Computed values

Nb3CN (No. 160), on the lattice of Zr3CN by PW91 => density of states within about 0.2 eV of the Fermi level 0.710 states/eV per atom